According to HSE06 hybrid DFT, aluminum-site zinc in Zr3AlC2 MAX phase (site fraction 1/6) has a N(E) within ~0.4 eV of EF of 0.272 states/eV per atom. At the r2SCAN meta-GGA level, the (10-10) facet of La6AlSb2 (P-62m, No. 189) (22.0 Å thick layer) shows a mean NN distance of 3.217 angstrom, a film thickness (nucleus to nucleus) of 20.53 angstrom and a shortest interatomic distance of 3.101 angstrom.